Calculated properties

## CsCl-type YTl [Pm-3m]
DFT-r2SCAN results
bulk modulus B_0: 61 GPa